{"formula": "cubic ScAl", "sg": "Pm-3m", "case": "V_Sc–B complex, B next to 4 Al and 3 Sc", "xc": "PBEsol on rescaled r2SCAN geometries", "remark": "not checked against measurements; a site further from the vacancy may bind it more", "Eb of interstitial B to the vacancy (no ZPE, Eb > 0 for attraction) [eV]": -0.22, "trapping energy of interstitial boron at the vacancy (positive if trapping is favourable, including r2SCAN zero-point energy) [eV]": -0.17}
{"formula": "tetragonal molybdenum disilicide (MoSi2)", "sg": "I4/mmm", "case": "V_Si–B complex, B next to 5 Si and 5 Mo", "xc": "PBEsol on rescaled r2SCAN geometries", "remark": "not checked against measurements", "Eb of interstitial B to the vacancy (no ZPE, Eb > 0 for attraction) [eV]": 2.93, "trapping energy of interstitial boron at the vacancy (positive if trapping is favourable, including r2SCAN zero-point energy) [eV]": 2.99}
{"formula": "tetragonal Ti2CN", "sg": "I4_1/amd", "case": "V_C–B complex, B next to 6 Ti", "xc": "RPBE on rescaled r2SCAN geometries", "remark": "not checked against measurements; the lone vacancy reconstructs, with one N atom moved from its own site to a site of C", "Eb of interstitial B to the vacancy (no ZPE, Eb > 0 for attraction) [eV]": 3.17, "trapping energy of interstitial boron at the vacancy (positive if trapping is favourable, including r2SCAN zero-point energy) [eV]": 3.20}
{"formula": "trigonal Ni2Al3", "sg": "P-3m1", "case": "V_Ni–B complex, B next to 8 Al and 3 Ni", "xc": "RPBE on rescaled r2SCAN geometries", "remark": "not checked against measurements; the lowest interstitial has a host atom off its site, which may take a high barrier to reach; in the undisturbed crystal it would dissolve less, bind to vacancies more strongly and perhaps move faster", "Eb of interstitial B to the vacancy (no ZPE, Eb > 0 for attraction) [eV]": 1.15, "trapping energy of interstitial boron at the vacancy (positive if trapping is favourable, including r2SCAN zero-point energy) [eV]": 1.15}